elementary step *O₃ → *O₂ + *O on Ru(0001) in the presence of 1.9 adsorbed MeCp per nm², slab cell with a surface area of 1.59 nm²
functional: harmonic transition-state theory on RPBE//rev-vdW-DF2
remark: an adsorbed state may be short-lived; no saddle, as the path falls straight to the products; may be too fast, as any rise to the separated fragments isn't counted; a reactant or product has no intact minimum
log10 of the backward rate constant in s⁻¹ (300 °C, per site at unit coverages): -12.6

α-Al2O3 (R-3c), C on O's site next to Ga on Al's site, charge 0, spin 1, about C1 symmetry
functional: HSE06
net spin on all the Al atoms: 0.17 electrons
net spin on all the C atoms: 1.43 electrons
net spin on all the Ga atoms: 0.03 electrons
net spin on all the O atoms: 0.38 electrons